At the GGA-PBE level, Hf$_{2}$Ti$_{3}$N$_{5}$ in C2/m (+2.25% [001] uniaxial strain, lateral dimensions fixed) shows a density of states within about 0.2 eV of the Fermi level of 0.410 states/eV per atom, an energy relative to the unstrained cell of 6.836 meV/atom and a uniaxial stress, positive in tension of 9.284 GPa.

At the GGA-PBE level, EuSrSe$_{2}$ in P4/mmm shows a density of states within about 0.2 eV of the Fermi level of 0.362 states/eV per atom, a mean Fermi velocity of 1.257 10⁵ m/s, a spin polarisation near the Fermi level of 87.58 % and a largest spin moment on one atom of 6.811 μB.